| crystal | symmetry | method | result |
|---|---|---|---|
| SnFe8Zr3 | P-4m2, tetragonal | r2SCAN | transport spin polarisation P_t 17 %; smallest unscreened plasma frequency for any polarisation direction 2.07 eV; highest Drude plasma frequency along any direction 2.13 eV; ρ × λ 31.2 10⁻¹⁶ Ω m²; best-axis ρλ product 30.7 10⁻¹⁶ Ω m²; worst-axis ρλ product 31.5 10⁻¹⁶ Ω m² |
| antiperovskite NiFe3N | - | r2SCAN | transport spin polarisation P_t -8 %; smallest unscreened plasma frequency for any polarisation direction 3.66 eV; highest Drude plasma frequency along any direction 3.66 eV; ρ × λ 11.1 10⁻¹⁶ Ω m²; best-axis ρλ product 11.1 10⁻¹⁶ Ω m²; worst-axis ρλ product 11.1 10⁻¹⁶ Ω m² |
| Fe2LaP2 | I4/mmm, tetragonal | r2SCAN | transport spin polarisation P_t 0.0 %; smallest unscreened plasma frequency for any polarisation direction 1.98 eV; highest Drude plasma frequency along any direction 2.13 eV; ρ × λ 31.5 10⁻¹⁶ Ω m²; best-axis ρλ product 31.4 10⁻¹⁶ Ω m²; worst-axis ρλ product 31.6 10⁻¹⁶ Ω m² |
| PdFe2Ge | P4/mmm, tetragonal | r2SCAN | transport spin polarisation P_t 54 %; smallest unscreened plasma frequency for any polarisation direction 5.26 eV; highest Drude plasma frequency along any direction 6.08 eV; ρ × λ 9.2 10⁻¹⁶ Ω m²; best-axis ρλ product 8.6 10⁻¹⁶ Ω m²; worst-axis ρλ product 10.7 10⁻¹⁶ Ω m² |
| Mn2Cu4InAl | R-3m | r2SCAN | transport spin polarisation P_t 54 %; smallest unscreened plasma frequency for any polarisation direction 6.74 eV; highest Drude plasma frequency along any direction 7.01 eV; ρ × λ 10.0 10⁻¹⁶ Ω m²; best-axis ρλ product 9.8 10⁻¹⁶ Ω m²; worst-axis ρλ product 10.4 10⁻¹⁶ Ω m² |
| SnRh4Mn2Ge | R-3m, rhombohedral | r2SCAN | transport spin polarisation P_t 88 %; smallest unscreened plasma frequency for any polarisation direction 4.43 eV; highest Drude plasma frequency along any direction 4.43 eV; ρ × λ 16.6 10⁻¹⁶ Ω m²; best-axis ρλ product 16.3 10⁻¹⁶ Ω m²; worst-axis ρλ product 17.3 10⁻¹⁶ Ω m² |
| MnRh2H | I-4m2 | r2SCAN | transport spin polarisation P_t 0.0 %; smallest unscreened plasma frequency for any polarisation direction 3.36 eV; highest Drude plasma frequency along any direction 3.91 eV; ρ × λ 12.3 10⁻¹⁶ Ω m²; best-axis ρλ product 11.3 10⁻¹⁶ Ω m²; worst-axis ρλ product 15.0 10⁻¹⁶ Ω m² |
| Fe2N | P63/mmc | r2SCAN | transport spin polarisation P_t 0.0 %; smallest unscreened plasma frequency for any polarisation direction 1.82 eV; highest Drude plasma frequency along any direction 1.82 eV; ρ × λ 42.3 10⁻¹⁶ Ω m²; best-axis ρλ product 39.5 10⁻¹⁶ Ω m²; worst-axis ρλ product 49.4 10⁻¹⁶ Ω m² |
| antiperovskite InMn3N | - | r2SCAN | transport spin polarisation P_t 18 %; smallest unscreened plasma frequency for any polarisation direction 4.32 eV; highest Drude plasma frequency along any direction 4.32 eV; ρ × λ 12.3 10⁻¹⁶ Ω m²; best-axis ρλ product 12.3 10⁻¹⁶ Ω m²; worst-axis ρλ product 12.3 10⁻¹⁶ Ω m² |
| antiperovskite PdMn3N | Pm-3m, cubic | r2SCAN | transport spin polarisation P_t 0.0 %; smallest unscreened plasma frequency for any polarisation direction 3.06 eV; highest Drude plasma frequency along any direction 3.06 eV; ρ × λ 18.9 10⁻¹⁶ Ω m²; best-axis ρλ product 18.9 10⁻¹⁶ Ω m²; worst-axis ρλ product 18.9 10⁻¹⁶ Ω m² |
| L12 Fe3Ni | Pm-3m | r2SCAN | transport spin polarisation P_t 56 %; smallest unscreened plasma frequency for any polarisation direction 7.14 eV; highest Drude plasma frequency along any direction 7.14 eV; ρ × λ 6.7 10⁻¹⁶ Ω m²; best-axis ρλ product 6.7 10⁻¹⁶ Ω m²; worst-axis ρλ product 6.7 10⁻¹⁶ Ω m² |
| ZrMnAs | F-43m | r2SCAN | transport spin polarisation P_t -100 %; smallest unscreened plasma frequency for any polarisation direction 1.81 eV; highest Drude plasma frequency along any direction 1.81 eV; ρ × λ 31.6 10⁻¹⁶ Ω m²; best-axis ρλ product 31.6 10⁻¹⁶ Ω m²; worst-axis ρλ product 31.6 10⁻¹⁶ Ω m² |
| Al3Fe6Mn3C2 | P4/mmm, tetragonal | r2SCAN | transport spin polarisation P_t 37 %; smallest unscreened plasma frequency for any polarisation direction 1.45 eV; highest Drude plasma frequency along any direction 2.48 eV; ρ × λ 21.8 10⁻¹⁶ Ω m²; best-axis ρλ product 17.5 10⁻¹⁶ Ω m²; worst-axis ρλ product 43.6 10⁻¹⁶ Ω m² |
| antiperovskite Mn3SnN | Pm-3m | r2SCAN | transport spin polarisation P_t 0.0 %; smallest unscreened plasma frequency for any polarisation direction 2.74 eV; highest Drude plasma frequency along any direction 2.74 eV; ρ × λ 26.0 10⁻¹⁶ Ω m²; best-axis ρλ product 26.0 10⁻¹⁶ Ω m²; worst-axis ρλ product 26.0 10⁻¹⁶ Ω m² |
| SnCuPdMn | R-3m, rhombohedral | r2SCAN | transport spin polarisation P_t 58 %; smallest unscreened plasma frequency for any polarisation direction 5.46 eV; highest Drude plasma frequency along any direction 5.87 eV; ρ × λ 12.7 10⁻¹⁶ Ω m²; best-axis ρλ product 12.3 10⁻¹⁶ Ω m²; worst-axis ρλ product 13.6 10⁻¹⁶ Ω m² |
| Fe3V3H | P4/mmm, tetragonal | r2SCAN | transport spin polarisation P_t -5 %; smallest unscreened plasma frequency for any polarisation direction 2.45 eV; highest Drude plasma frequency along any direction 4.11 eV; ρ × λ 15.0 10⁻¹⁶ Ω m²; best-axis ρλ product 11.8 10⁻¹⁶ Ω m²; worst-axis ρλ product 33.1 10⁻¹⁶ Ω m² |
| ZnFe4Ti3 | Im-3m, cubic | r2SCAN | transport spin polarisation P_t 72 %; smallest unscreened plasma frequency for any polarisation direction 4.29 eV; highest Drude plasma frequency along any direction 4.29 eV; ρ × λ 12.6 10⁻¹⁶ Ω m²; best-axis ρλ product 12.6 10⁻¹⁶ Ω m²; worst-axis ρλ product 12.6 10⁻¹⁶ Ω m² |
| ZrCo3B2 | P6/mmm | r2SCAN | transport spin polarisation P_t 0.0 %; smallest unscreened plasma frequency for any polarisation direction 2.96 eV; highest Drude plasma frequency along any direction 6.75 eV; ρ × λ 10.5 10⁻¹⁶ Ω m²; best-axis ρλ product 5.0 10⁻¹⁶ Ω m²; worst-axis ρλ product 23.0 10⁻¹⁶ Ω m² |
| MnLiS2 | I41/amd, tetragonal | r2SCAN | transport spin polarisation P_t 100 %; smallest unscreened plasma frequency for any polarisation direction 1.30 eV; highest Drude plasma frequency along any direction 4.25 eV; ρ × λ 28.5 10⁻¹⁶ Ω m²; best-axis ρλ product 20.0 10⁻¹⁶ Ω m²; worst-axis ρλ product 188.7 10⁻¹⁶ Ω m² |
| RhMn2H | I-4m2, tetragonal | r2SCAN | transport spin polarisation P_t 0.0 %; smallest unscreened plasma frequency for any polarisation direction 1.40 eV; highest Drude plasma frequency along any direction 3.01 eV; ρ × λ 26.1 10⁻¹⁶ Ω m²; best-axis ρλ product 19.6 10⁻¹⁶ Ω m²; worst-axis ρλ product 77.2 10⁻¹⁶ Ω m² |
| Cu2MnP2 | P-4m2, tetragonal | r2SCAN | transport spin polarisation P_t 0.0 %; smallest unscreened plasma frequency for any polarisation direction 0.81 eV; highest Drude plasma frequency along any direction 4.52 eV; ρ × λ 19.5 10⁻¹⁶ Ω m²; best-axis ρλ product 13.2 10⁻¹⁶ Ω m²; worst-axis ρλ product 355.2 10⁻¹⁶ Ω m² |
| iron gallium telluride | P63/mmc, hexagonal | r2SCAN+rVV10 | transport spin polarisation P_t 67 %; rms Fermi velocity 3.55 10⁵ m/s; smallest unscreened plasma frequency for any polarisation direction 1.80 eV; ρ × λ 21.1 10⁻¹⁶ Ω m²; best-axis ρλ product 15.8 10⁻¹⁶ Ω m²; worst-axis ρλ product 62.7 10⁻¹⁶ Ω m² |
| MnK2P2 | Ibam, orthorhombic | r2SCAN | transport spin polarisation P_t 100 %; smallest unscreened plasma frequency for any polarisation direction 0.21 eV; highest Drude plasma frequency along any direction 3.67 eV; ρ × λ 57.9 10⁻¹⁶ Ω m²; best-axis ρλ product 19.5 10⁻¹⁶ Ω m²; rms Fermi velocity 5.24 10⁵ m/s |